Computed values

AgIr in P4/mmm, No. 123 | PBEsol | DOS within ~0.4 eV of E<sub>F</sub>: 1.320 states/eV per atom | near-E<sub>F</sub> spin polarization: -4.82 % | maximum local spin moment: 0.327 μB
face-centered cubic platinum | r2SCAN | DOS within ~0.4 eV of E<sub>F</sub>: 1.426 states/eV per atom